Compound	Case	Functional	Remark	Arrhenius E$_{des}$ for intact molecular desorption at 250 °C [eV]	log10 of the first-order rate constant for molecular desorption in s⁻¹ at 150 °C	log10 of the first-order rate constant for molecular desorption in s⁻¹ at 250 °C	log10 of the first-order rate constant for molecular desorption in s⁻¹ at 350 °C
a-SiO$_{2}$ slab with 4.1 surface OH per nm²	bis(cyclopentadienyl)ruthenium adsorbed on a full inhibitor layer of butylphosphonic acid (bound by BuPO3H2 + OH* → PC4H10O3* + H2O; 3.4 per nm²), 1.45 nm² cell	transition-state theory on ωB97M-V//r2SCAN+rVV10	not checked against measurements; one patch of a glass that a learned potential made; the slab has a lower form; with estimated vibrations	0.80	6.7	8.6	9.8